| Compound | Space group | Theory | Heat of formation [eV atom⁻¹] | measured |
|---|---|---|---|---|
| PtIrNi$_2$ | P4/mmm, #123 | r²SCAN | -0.04 | - |
| Ga$_{15}$CdCu$_{16}$Se$_{16}$S$_{15}$At | P1, #1 | r2SCANh | -0.66 | - |
| ZrZnK$_2$SeS$_3$ | Cm, #8 | r²SCAN | -1.48 | - |
| Fe$_2$Ba$_2$O$_5$ | Cccm, #66 | r2SCAN+U | -2.34 | - |
| Ti$_2$HfN$_3$ | P$\bar{3}$m1, #164 | r²SCAN | -1.90 | - |
| YTi3TaN5 | Pmmn | PBEsol | -1.71 | - |
| MoZr$_6$GdO$_{16}$ | I422, #97 | r²SCAN | -3.47 | - |
| IrV$_4$ | I4/m, #87 | r²SCAN | -0.42 | - |
| Pt$_2$Co$_3$La | P6/mmm, #191 | r²SCAN | -0.34 | - |
| V4Pt2C3 | P-3m1 | r²SCAN | -0.57 | - |
| In$_{14}$Cd$_9$GeS$_{32}$ | R3m, #160 | r²SCAN | -0.77 | - |
| W$_3$HfNiO$_{12}$ | R$\bar{3}$, #148 | r2SCANh | -2.44 | - |
| W$_4$VMnSe$_{12}$ | P1, #1 | r2SCAN+rVV10 | -0.60 | - |
| Mg$_{11}$Sc$_4$Si | P$\bar{6}$m2, #187 | r²SCAN | -0.03 | - |
| V$_8$Y$_7$O$_{24}$ | P1, #1 | r²SCAN | -3.24 | - |
| GaAlAs2O8 | P-1 | r²SCAN | -1.87 | - |
| Cu$_2$S | P6$_3$22, #182 | r²SCAN | -0.23 | Cu2S (chalcocite, P21/c): formation enthalpy = -80.1 kJ/mol (298 K) |
| sanbornite (BaSi$_2$O$_5$) | - | r²SCAN | -3.17 | formation enthalpy = -609 kcal/mol, or -3.301 eV/atom (298 K) |
| GaCuCaBaO$_3$Se | P4/nmm, #129 | HSE06+D3 | -2.17 | - |
| Al$_7$LiO$_2$N$_6$ | P2/m, #10 | r²SCAN | -1.94 | - |
| Cu$_5$SiAsS$_7$ | P2$_1$, #4 | r²SCAN | -0.40 | - |
| Ti$_5$CuBiSr$_5$O$_{18}$ | P3, #143 | r²SCAN | -3.01 | - |
| GaAlSe3 | Cmc21 | r2SCAN+rVV10 | -0.83 | - |
| TeO$_3$ | Fd$\bar{3}$m, #227 | r²SCAN | -0.94 | TeO3 (R-3c): formation enthalpy = -352 kJ/mol |
| TiAuRbO$_3$ | Imma, #74 | HSE06 | -2.01 | - |
| IrNa$_2$N | P$\bar{3}$m1, #164 | r²SCAN | -0.20 | - |
| Al$_2$Rh | I4/mmm, #139 | PBEsol | -0.78 | - |
| ZnSbAsO$_6$ | P4$_2$nm, #102 | r2SCAN+rVV10 | -1.53 | - |
| TcWNb$_{10}$Bi$_4$O$_{36}$ | P$\bar{1}$, #2 | r²SCAN | -2.49 | - |
| NiGa2O4 | Imma | r2SCAN+U+rVV10 | -1.85 | - |
| Hf2TiW3 | P63/mmc | r²SCAN | -0.08 | - |
| RuLa$_{32}$Te$_{23}$ | I$\bar{4}$, #82 | r2SCAN+rVV10 | -1.50 | - |